First-principles data

## ordered Cd0.5Zn0.5Al0.5In1.5O4 (R3m)
r2SCAN+rVV10 results
enthalpy of formation: -1.9 eV atom⁻¹

## NaCuHgSnSe4 (I-4), +2.4% biaxial strain in the (110) plane
r²SCAN results
lowest optical-branch frequency at the BZ center (negative for an imaginary mode): 32.16 cm⁻¹